Simulation summary

Calculations on Al2Se5 (space group I4/m) (under biaxial strain of -0.5% in the (001) plane) with r²SCAN yield a calculated minimum direct band gap of 2.138 eV. With TASK, we obtain for PtIr3Ge2Si2 (space group Amm2) an average DOS within approximately ±0.2 eV of the Fermi level of 0.473 states/eV per atom.